Within DFT (r2SCAN), a (110)-oriented surface of RhCu5 in P4/mmm (film thickness 5.5 Å) is found to have an average distance from each atom to its closest neighbor of 2.484 angstrom, a z_max − z_min of the slab's atomic positions of 3.745 angstrom and a minimum atomic pair distance r_min of 2.448 angstrom. Within DFT (r2SCAN), a (010)-oriented surface of Na2Cu2CrTe4 in C2/m (film thickness 5.9 Å) is found to have an average distance from each atom to its closest neighbor of 2.667 angstrom, a z_max − z_min of the slab's atomic positions of 4.790 angstrom and a minimum atomic pair distance r_min of 2.522 angstrom. A (100)-oriented surface of Sr2Cu2ZnO2Se2 in I4/mmm (film thickness 8.1 Å) was studied in hybrid DFT (HSE06), where its average distance from each atom to its closest neighbor equals 2.299 angstrom, its z_max − z_min of the slab's atomic positions equals 6.641 angstrom and its minimum atomic pair distance r_min equals 2.010 angstrom. A (100)-oriented surface of Cs2PdS2 in Cmc21 (film thickness 5.5 Å) was studied in DFT (r2SCAN), where its average distance from each atom to its closest neighbor equals 2.743 angstrom, its z_max − z_min of the slab's atomic positions equals 4.977 angstrom and its minimum atomic pair distance r_min equals 2.152 angstrom. A slab cut parallel to the (11-20) plane of Ti6GaN (roughly 12 angstroms thick, using the ordered phase's crystallographic axes, outermost titanium atoms replaced by zirconium) was studied in DFT (PBEsol), where its average distance from each atom to its closest neighbor equals 2.134 angstrom, its vertical distance between the top and bottom atoms equals 10.85 angstrom and its distance from a substituent to the closest unsubstituted atom of the slab equals 2.101 angstrom. Within DFT (r2SCAN), a (110)-oriented surface of Ti8C3N2 in C2/m (film thickness 10.2 Å) is found to have an average distance from each atom to its closest neighbor of 2.046 angstrom, a z_max − z_min of the slab's atomic positions of 8.765 angstrom and a minimum atomic pair distance r_min of 1.960 angstrom. Within DFT (r2SCAN), a (11-20)-oriented surface of Ga3Al2N3P2 in R3m (film thickness 5.1 Å) is found to have an average distance from each atom to its closest neighbor of 1.961 angstrom, a z_max − z_min of the slab's atomic positions of 4.373 angstrom and a minimum atomic pair distance r_min of 1.807 angstrom. A (110)-oriented surface of Zr5Ru4Cu in P4/mmm (film thickness 9.1 Å) was studied in DFT (r2SCAN), where its average distance from each atom to its closest neighbor equals 2.709 angstrom, its z_max − z_min of the slab's atomic positions equals 7.023 angstrom and its minimum atomic pair distance r_min equals 2.621 angstrom. Within DFT (r2SCAN), a (100)-oriented surface of Rh2O3(II)-type Fe2O3 (film thickness 13.8 Å) is found to have an average distance from each atom to its closest neighbor of 1.953 angstrom, a z_max − z_min of the slab's atomic positions of 13.33 angstrom and a minimum atomic pair distance r_min of 1.852 angstrom. A (110)-oriented surface of YSc2Cu in Cmcm (film thickness 12.7 Å) was studied in DFT (r2SCAN), where its average distance from each atom to its closest neighbor equals 2.650 angstrom, its z_max − z_min of the slab's atomic positions equals 11.55 angstrom and its minimum atomic pair distance r_min equals 2.581 angstrom. Within DFT (r2SCAN), a (110)-oriented surface of ZnSn4 in Ccce (film thickness 11.3 Å) is found to have an average distance from each atom to its closest neighbor of 2.801 angstrom, a z_max − z_min of the slab's atomic positions of 9.989 angstrom and a minimum atomic pair distance r_min of 2.708 angstrom. A (10-10)-oriented surface of FeAl6Ge2 in P-62m (film thickness 11.7 Å) was studied in DFT (r2SCAN), where its average distance from each atom to its closest neighbor equals 2.461 angstrom, its z_max − z_min of the slab's atomic positions equals 9.971 angstrom and its minimum atomic pair distance r_min equals 2.367 angstrom. Within DFT (PBEsol), a (001) film of MgCu4P2 (about 9 Å thick (on the ordered crystal's own axes), with Cd for the outermost Mg) is found to have an average distance from each atom to its closest neighbor of 2.300 angstrom, a vertical distance between the top and bottom atoms of 7.901 angstrom and a distance from a substituent to the closest unsubstituted atom of the slab of 2.505 angstrom. Within DFT (r2SCAN), a (10-10)-oriented surface of KRhTe2 in P-3m1 (film thickness 10.6 Å) is found to have an average distance from each atom to its closest neighbor of 2.827 angstrom, a z_max − z_min of the slab's atomic positions of 9.059 angstrom and a minimum atomic pair distance r_min of 2.555 angstrom. Within hybrid DFT (HSE06), the (001) surface of YAgSnTe3 in P21/m (9.4 Å film) is found to have an average distance from each atom to its closest neighbor of 2.955 angstrom, a z_max − z_min of the slab's atomic positions of 7.291 angstrom and a minimum atomic pair distance r_min of 2.781 angstrom. Within DFT (r2SCAN), a (110)-oriented surface of GaGe2Bi in I-42d (film thickness 8.5 Å) is found to have an average distance from each atom to its closest neighbor of 2.536 angstrom, a z_max − z_min of the slab's atomic positions of 7.290 angstrom and a minimum atomic pair distance r_min of 2.432 angstrom. Within DFT (r2SCAN), the (100) surface of LaAu2GaSi in P4/nmm (8.7 Å film) is found to have an average distance from each atom to its closest neighbor of 2.671 angstrom, a z_max − z_min of the slab's atomic positions of 6.940 angstrom and a minimum atomic pair distance r_min of 2.457 angstrom. Within DFT (PBEsol), a (10-10)-oriented surface of Mn5Ni in P-62m (film thickness 14.8 Å) (remark: doubtful) is found to have an average distance from each atom to its closest neighbor of 2.393 angstrom, a z_max − z_min of the slab's atomic positions of 13.88 angstrom and a minimum atomic pair distance r_min of 2.365 angstrom. Within DFT (r2SCAN), a (110)-oriented surface of TiNi2Cu in P4/mmm (film thickness 4.3 Å) is found to have an average distance from each atom to its closest neighbor of 2.381 angstrom, a z_max − z_min of the slab's atomic positions of 2.407 angstrom and a minimum atomic pair distance r_min of 2.368 angstrom. Within DFT (r2SCAN), a (0001)-oriented surface of RhPt3Sb8 in R-3 (film thickness 3.7 Å) is found to have an average distance from each atom to its closest neighbor of 2.778 angstrom, a z_max − z_min of the slab's atomic positions of 1.835 angstrom and a minimum atomic pair distance r_min of 2.759 angstrom. Within r²SCAN+rVV10, a free-standing 2D crystal of MoO2Cl2 in Pmc21 (2 monolayers) is found to have an average distance from each atom to its closest neighbor of 1.949 angstrom, a vertical distance between the top and bottom atoms of 12.36 angstrom and a mean interlayer spacing ⟨d⟩ of 7.890 angstrom. Within DFT (r2SCAN), the (11-20) surface of InSnSb in R3m (4.2 Å film) is found to have an average distance from each atom to its closest neighbor of 2.962 angstrom, a z_max − z_min of the slab's atomic positions of 2.965 angstrom and a minimum atomic pair distance r_min of 2.849 angstrom. Within hybrid DFT (HSE06), a (010)-oriented surface of MgCdZnSe3 in Imm2 (film thickness 6.2 Å) is found to have an average distance from each atom to its closest neighbor of 2.508 angstrom, a z_max − z_min of the slab's atomic positions of 4.532 angstrom and a minimum atomic pair distance r_min of 2.428 angstrom. Within hybrid DFT (HSE06), a (100)-oriented surface of Hg3Zn2Te5 in C2 (film thickness 15.0 Å) is found to have an average distance from each atom to its closest neighbor of 2.650 angstrom, a z_max − z_min of the slab's atomic positions of 15.12 angstrom and a minimum atomic pair distance r_min of 2.459 angstrom.